{"compound": "CaCo3(CO3)4", "space_group": "P1", "method": "r2SCAN+U and HSE06", "maximum TSM electromechanical coupling k² [%]": 4.7, "largest effective e31 of a substrate-clamped film [C/m2]": 0.72, "maximum energy harvesting figure of merit [GPa]": 6.4}
{"compound": "ordered Mg0.5Zn0.5Se", "space_group": "P3m1", "method": "r2SCAN+rVV10 and r2SCAN", "maximum TSM electromechanical coupling k² [%]": 2.4, "largest effective e31 of a substrate-clamped film [C/m2]": 0.27, "maximum energy harvesting figure of merit [GPa]": 1.0}
{"compound": "Co5FeS8", "space_group": "F-43m", "method": "r2SCAN+U and HSE06", "maximum TSM electromechanical coupling k² [%]": 0.7, "largest effective e31 of a substrate-clamped film [C/m2]": 0.23, "maximum energy harvesting figure of merit [GPa]": 0.48}
{"compound": "CaAlSiO4(OH)", "space_group": "P212121", "method": "r2SCAN", "maximum TSM electromechanical coupling k² [%]": 0.3, "largest effective e31 of a substrate-clamped film [C/m2]": 0.23, "maximum energy harvesting figure of merit [GPa]": 0.64}
{"compound": "Mg3Si9B36C", "space_group": "R3m", "method": "r2SCAN", "maximum TSM electromechanical coupling k² [%]": 0.7, "largest effective e31 of a substrate-clamped film [C/m2]": 0.12, "maximum energy harvesting figure of merit [GPa]": 0.07}
{"compound": "Na5Er4Si4O16F", "space_group": "I-4", "method": "r2SCAN", "maximum TSM electromechanical coupling k² [%]": 0.6, "largest effective e31 of a substrate-clamped film [C/m2]": 0.36, "maximum energy harvesting figure of merit [GPa]": 1.1}
{"compound": "AgMg3(CO3)4", "space_group": "C2", "method": "r2SCAN and HSE06", "maximum TSM electromechanical coupling k² [%]": 0.7, "largest effective e31 of a substrate-clamped film [C/m2]": 0.24, "maximum energy harvesting figure of merit [GPa]": 0.89}
{"compound": "SrSe3", "space_group": "P-421m", "method": "r2SCAN+rVV10 and r2SCAN", "maximum TSM electromechanical coupling k² [%]": 1.4, "largest effective e31 of a substrate-clamped film [C/m2]": 0.23, "maximum energy harvesting figure of merit [GPa]": 0.36}
{"compound": "CeHf3O8", "space_group": "P1", "method": "r2SCAN", "maximum TSM electromechanical coupling k² [%]": 4.6, "largest effective e31 of a substrate-clamped film [C/m2]": 2.10, "maximum energy harvesting figure of merit [GPa]": 17.9}
{"compound": "SrScSi4N7", "space_group": "P63mc", "method": "r2SCAN", "maximum TSM electromechanical coupling k² [%]": 0.1, "largest effective e31 of a substrate-clamped film [C/m2]": 0.17, "maximum energy harvesting figure of merit [GPa]": 0.2}
{"compound": "AgZnGaSe3", "space_group": "Cm", "method": "r2SCAN+rVV10 and r2SCAN", "maximum TSM electromechanical coupling k² [%]": 0.9, "largest effective e31 of a substrate-clamped film [C/m2]": 0.17, "maximum energy harvesting figure of merit [GPa]": 0.3}
{"compound": "ordered BaTe0.5Se2.5", "space_group": "Cm", "method": "r2SCAN+rVV10 and r2SCAN", "maximum TSM electromechanical coupling k² [%]": 0.4, "largest effective e31 of a substrate-clamped film [C/m2]": 0.19, "maximum energy harvesting figure of merit [GPa]": 0.19}
{"compound": "La3AgSnS7", "space_group": "P63", "method": "r2SCAN", "maximum TSM electromechanical coupling k² [%]": 10.6, "largest effective e31 of a substrate-clamped film [C/m2]": 1.02, "maximum energy harvesting figure of merit [GPa]": 5.9}
{"compound": "BaAl2GeS6", "space_group": "P1", "method": "r2SCAN", "maximum TSM electromechanical coupling k² [%]": 7.8, "largest effective e31 of a substrate-clamped film [C/m2]": 0.48, "maximum energy harvesting figure of merit [GPa]": 1.9}
{"compound": "ordered CuIn0.5Al0.5SeS", "space_group": "C2", "method": "r2SCAN", "maximum TSM electromechanical coupling k² [%]": 0.8, "largest effective e31 of a substrate-clamped film [C/m2]": 0.20, "maximum energy harvesting figure of merit [GPa]": 0.43}
{"compound": "barium germanate", "space_group": "P-62m", "method": "r2SCAN", "maximum TSM electromechanical coupling k² [%]": 0.4, "largest effective e31 of a substrate-clamped film [C/m2]": 0.11, "maximum energy harvesting figure of merit [GPa]": 0.18}
{"compound": "BaAg2TiSe3S", "space_group": "P1", "method": "r2SCAN+rVV10 and r2SCAN", "maximum TSM electromechanical coupling k² [%]": 4.6, "largest effective e31 of a substrate-clamped film [C/m2]": 0.49, "maximum energy harvesting figure of merit [GPa]": 1.7}
{"compound": "CuAlTeSe", "space_group": "I212121", "method": "r2SCAN", "maximum TSM electromechanical coupling k² [%]": 0.0, "largest effective e31 of a substrate-clamped film [C/m2]": 0.02, "maximum energy harvesting figure of merit [GPa]": 0}
{"compound": "RhSbSe", "space_group": "P213", "method": "r2SCAN", "maximum TSM electromechanical coupling k² [%]": 0.1, "largest effective e31 of a substrate-clamped film [C/m2]": 0.18, "maximum energy harvesting figure of merit [GPa]": 0.1}
{"compound": "Bi3(TeO6)(BO3)", "space_group": "P63", "method": "r2SCAN", "maximum TSM electromechanical coupling k² [%]": 1.1, "largest effective e31 of a substrate-clamped film [C/m2]": 0.32, "maximum energy harvesting figure of merit [GPa]": 0.36}
{"compound": "BiTa3(PO4)6", "space_group": "R3", "method": "r2SCAN", "maximum TSM electromechanical coupling k² [%]": 0.3, "largest effective e31 of a substrate-clamped film [C/m2]": 0.19, "maximum energy harvesting figure of merit [GPa]": 0.4}
{"compound": "CdBeSe2", "space_group": "I-42d", "method": "r2SCAN", "maximum TSM electromechanical coupling k² [%]": 0.2, "largest effective e31 of a substrate-clamped film [C/m2]": 0.09, "maximum energy harvesting figure of merit [GPa]": 0.1}
{"compound": "beta-cadmium diphosphide", "method": "r2SCAN", "maximum TSM electromechanical coupling k² [%]": 0.0, "largest effective e31 of a substrate-clamped film [C/m2]": 0.01, "maximum energy harvesting figure of merit [GPa]": 0}
{"compound": "wurtzite cobalt(II) oxide", "method": "r2SCAN+U and HSE06", "maximum TSM electromechanical coupling k² [%]": 6.8, "largest effective e31 of a substrate-clamped film [C/m2]": 0.76, "maximum energy harvesting figure of merit [GPa]": 7.7}
{"compound": "aluminum arsenate", "space_group": "I-4", "method": "r2SCAN", "maximum TSM electromechanical coupling k² [%]": 3.9, "largest effective e31 of a substrate-clamped film [C/m2]": 0.30, "maximum energy harvesting figure of merit [GPa]": 2.4}
{"compound": "AgZn2GaO4", "space_group": "I-42m", "method": "r2SCAN", "maximum TSM electromechanical coupling k² [%]": 11.5, "largest effective e31 of a substrate-clamped film [C/m2]": 0.85, "maximum energy harvesting figure of merit [GPa]": 8.1}
{"compound": "BaCrTeO6", "space_group": "C2", "method": "r2SCAN and HSE06", "maximum TSM electromechanical coupling k² [%]": 11.1, "largest effective e31 of a substrate-clamped film [C/m2]": 0.89, "maximum energy harvesting figure of merit [GPa]": 6.1}
{"compound": "La6MnSn2S14", "space_group": "P3", "method": "r2SCAN and PBEsol+U", "maximum TSM electromechanical coupling k² [%]": 15.1, "largest effective e31 of a substrate-clamped film [C/m2]": 1.43, "maximum energy harvesting figure of merit [GPa]": 8.3}
{"compound": "iron(II) titanate", "space_group": "P1", "method": "r2SCAN+U and HSE06", "maximum TSM electromechanical coupling k² [%]": 0.7, "largest effective e31 of a substrate-clamped film [C/m2]": 0.33, "maximum energy harvesting figure of merit [GPa]": 0.7}
{"compound": "ordered Hg0.5Zn0.5S", "space_group": "Cm", "method": "r2SCAN", "maximum TSM electromechanical coupling k² [%]": 5.0, "largest effective e31 of a substrate-clamped film [C/m2]": 0.52, "maximum energy harvesting figure of merit [GPa]": 2.3}
{"compound": "ordered ZnTe0.8S0.2", "space_group": "Imm2", "method": "r2SCAN+rVV10 and r2SCAN", "maximum TSM electromechanical coupling k² [%]": 0.1, "largest effective e31 of a substrate-clamped film [C/m2]": 0.06, "maximum energy harvesting figure of merit [GPa]": 0}
{"compound": "Y2AgCuO4", "space_group": "P-6m2", "method": "r2SCAN", "maximum TSM electromechanical coupling k² [%]": 0.0, "largest effective e31 of a substrate-clamped film [C/m2]": 0.03, "maximum energy harvesting figure of merit [GPa]": 0.01}